First-principles data

amorphous Si$_{36}$N$_{22}$C$_{28}$H$_{54}$ (SiCN:H, [H] = 39 at.%), reaction Si-CH3 + H2S → Si-SH + CH4 of one molecule with one Si-CH3 bond, at one 1.85 Å bond picked as typical, with the attacked Si bonded to 1 H, 2 N and 1 C, and the leaving C to 3 H and 1 Si at angles of 110°, 111° and 111° to the bond, at the transition state by r2SCAN+rVV10 (remark: the glass is a bond-switching model) -> imaginary wavenumber with the rest of the glass held still 339 cm-1, distance from the attacked Si to the leaving C 2.23 Å, distance from the attacked Si to the molecule's S 2.95 Å, distance from the molecule's S to the transferred H 2.02 Å, distance from the leaving C to the transferred H 1.21 Å